{"compound": "TiTaMo", "space_group": "C2/m, No. 12", "method": "r2SCAN+rVV10", "density [g/cm³]": 10.85, "energy above competing phases [meV/atom]": 10, "cohesive energy [eV/atom]": 6.54, "states at Fermi level [per eV per atom]": 0.90}
{"compound": "Ac2Ga2Te", "space_group": "R-3m, No. 166", "method": "r2SCAN+rVV10", "density [g/cm³]": 7.83, "energy above competing phases [meV/atom]": -48, "cohesive energy [eV/atom]": 4.46, "states at Fermi level [per eV per atom]": 0.22}
{"compound": "La2NiIr2", "space_group": "Cmce, No. 64", "method": "DFT (r2SCAN)", "density [g/cm³]": 11.46, "energy above competing phases [meV/atom]": 17, "cohesive energy [eV/atom]": 6.00, "states at Fermi level [per eV per atom]": 0.54}
{"compound": "Sc2CdGe2", "space_group": "P4/mbm", "method": "DFT (r2SCAN)", "density [g/cm³]": 5.96, "energy above competing phases [meV/atom]": 32, "cohesive energy [eV/atom]": 4.06, "states at Fermi level [per eV per atom]": 0.33}
{"compound": "Ag4ZrTe4", "space_group": "P2/m", "method": "r2SCAN+rVV10", "density [g/cm³]": 7.20, "energy above competing phases [meV/atom]": 89, "cohesive energy [eV/atom]": 3.48}
{"compound": "PrBi7Ti6O24", "space_group": "P1, No. 1", "method": "DFT (r2SCAN)", "density [g/cm³]": 7.71, "energy above competing phases [meV/atom]": -6}
{"compound": "KNaSmTaO5", "space_group": "P4/nmm, No. 129", "method": "DFT (r2SCAN)", "density [g/cm³]": 5.90, "energy above competing phases [meV/atom]": -9}
{"compound": "Li2VO3", "space_group": "Cmcm, No. 63", "method": "r2SCAN+U", "density [g/cm³]": 3.12, "energy above competing phases [meV/atom]": 35}